DFT results

According to MACE-MPA-0 (machine-learned potential), Ga₃AlSbP₃ (No. 6) (on the lattice of Ga3AlSbAs3) (remark: without LO-TO splitting) has a highest Γ-point phonon frequency of 333 cm⁻¹.

At the rev-vdW-DF2 level, In2SeCl4 (I4/mmm) (remark: without LO-TO splitting) shows a highest Γ-point phonon frequency of 247 cm⁻¹.

At the HSE06 hybrid DFT level, BaRh₂GeAs (No. 107) (-1.5% biaxial strain in the (001) plane) (remark: without LO-TO splitting) shows a highest Γ-point phonon frequency of 282 cm⁻¹.

At the PET-OMat-S (machine-learned potential) level, LiCaN (No. 131) (remark: without LO-TO splitting) shows a highest Γ-point phonon frequency of 735 cm⁻¹.

According to DFT (PBEsol), CrTiSi3C5 (P3m1) (remark: without LO-TO splitting) has a highest Γ-point phonon frequency of 814 cm⁻¹.

At the r2SCAN meta-GGA level, α-magnesium sesquicarbide (-3.6% biaxial strain in the (001) plane) (remark: without LO-TO splitting) shows a highest Γ-point phonon frequency of 1796 cm⁻¹.

At the r2SCAN+rVV10 level, ordered Sn₀.₇₅Ge₀.₂₅Se (No. 6) (remark: without LO-TO splitting) shows a highest Γ-point phonon frequency of 211 cm⁻¹.

At the r2SCAN meta-GGA level, SrPd₂SiAs (No. 107) (on the lattice of SrPd2SiP) (remark: without LO-TO splitting) shows a highest Γ-point phonon frequency of 358 cm⁻¹.